MnAlPb in P4/nmm, on the lattice of MnAlGe; PBEsol; magnetic moment per atom 0.5 μ_B/atom
Fe3Rh2PtNi2 in Cm; PBEsol; magnetic moment per atom 1.3 μ_B/atom
FeCo3Ge in Cmcm, at 2 GPa; r2SCAN+rVV10; magnetic moment per atom 1.5 μ_B/atom
PtNi2 in P-3m1; PBEsol; magnetic moment per atom 0.5 μ_B/atom
MnCo2Al2Ga2 in F222; LDA (VWN); magnetic moment per atom 0.2 μ_B/atom
NiPd3 in Cmmm, on the lattice of PtPd3; PBEsol; magnetic moment per atom 0.4 μ_B/atom
Cu2CoSn in F-43m, on the lattice of Au2CoSn; AM05; magnetic moment per atom 0.3 μ_B/atom
Cr2PdTe6 in P-31m, +1% uniaxial strain along [11-20]; rev-vdW-DF2; magnetic moment per atom 0.6 μ_B/atom
Gd2CN2O2 in P-3m1, +1.6% biaxial strain in the (0001) plane; DSH; magnetic moment per atom 2.0 μ_B/atom
Cr2Co in Fd-3m, on the lattice of Cr2Ru; LAK; magnetic moment per atom 0.6 μ_B/atom
full-Heusler Co2FeSi; r2SCAN; magnetic moment per atom 1.5 μ_B/atom [experiment: saturation moment per atom = 1.5 μB (L2_1, ordered bulk samples)]
Ta2MnAu9 in P4/mmm; LDA; magnetic moment per atom 0.4 μ_B/atom
TaTi5C4 in P3m1; PBEsol; magnetic moment per atom 0.0 μ_B/atom
MnPtCu2 in P4/mmm, at 10 GPa; HISS; magnetic moment per atom 1.2 μ_B/atom
MnFeCo3Ni3 in P4mm, +3.6% biaxial strain in the (001) plane; SCAN; magnetic moment per atom 1.7 μ_B/atom
Mn2TiS4 in Cm, +1.6% biaxial strain in the (001) plane; WC; magnetic moment per atom 1.3 μ_B/atom
Ta3Co7RuAl in P3m1; r2SCAN; magnetic moment per atom 1.0 μ_B/atom
Ti8Co3Cu5 in P4mm; HSE06; magnetic moment per atom 0.3 μ_B/atom
MnAg5 in Amm2; r2SCAN (remark: not the ground state); magnetic moment per atom 0.8 μ_B/atom
KFeO6Br in P312, at 5 GPa; PBEsol+SOC; magnetic moment per atom 0.2 μ_B/atom
SmO2 in C2/m; PBEsol+SOC; magnetic moment per atom 1.7 μ_B/atom
VTiNbS6 in Cm, -1.5% uniaxial strain along [010]; LDA; magnetic moment per atom 0.0 μ_B/atom
U2RuGa8 in P4/mmm, +1.6% uniaxial strain along [001]; HSE06 (remark: not the ground state; doubtful); magnetic moment per atom 0.5 μ_B/atom
Li2Ti3VO8 in P4_332; PBEsol (remark: not the ground state); magnetic moment per atom 0.2 μ_B/atom